Simulation summary

Compound  Case  Method  Remark  Lower limit of log10 of the uptake rate on Cu(111) over that on chlorinated cristobalite (150 °C)  Lower limit of log10 of the uptake rate on Cu(111) over that on chlorinated cristobalite (250 °C)  Lower limit of log10 of the uptake rate on Cu(111) over that on chlorinated cristobalite (350 °C)  Upper limit of log10 of the uptake rate on Cu(111) over that on chlorinated cristobalite (150 °C)  Upper limit of log10 of the uptake rate on Cu(111) over that on chlorinated cristobalite (250 °C)  Upper limit of log10 of the uptake rate on Cu(111) over that on chlorinated cristobalite (350 °C)
bare Cu(111) versus α-cristobalite SiO2(101) with 4.9 Cl per nm²  initial uptake of HfCl4 with no inhibitor, 10 Pa precursor partial pressure  transition-state theory on r2SCAN+rVV10 (no better than guessing on published processes)  this method missed its lab check on sticking probabilities; first steps on ideal surfaces, not a film's selectivity; the limits are for a further step that takes 1 s or no time; this approach missed its lab check on selectivity  27.6  20.2  15.2  36.5  32.8  30.2